Calculated properties

According to RPBE//r2SCAN+rVV10, the reaction H(g) → H(surface) on Ge(110)-H surface with 1.5 nm⁻² of additional adsorbed H on top of one H per top Ge atom (1.36 nm² slab cell) (remark: r2SCAN+rVV10 missed its lab check on metals; a rebuilt layer, which a real surface needn't reach) has a mean differential reaction energy over the range from zero to this coverage of -1.93 eV.